Simulation summary

N dangling bond (backed by two Al and one Ga) with O in place of the N near the interface of SiO2 on the polar faces of Al0.25Ga0.75N, depth 1.0 Å in the Al<sub>0.25</sub>Ga<sub>0.75</sub>N, N-polar (000-1) face against SiO<sub>2</sub>, interface 2 / HISS (remark: one site in one model; not checked against measurements) / passivation reaction energy (negative if exothermic) exchanging atoms with O2 molecules and N2 molecules (Fermi level at mid-gap of Al0.25Ga0.75N): -4.67 eV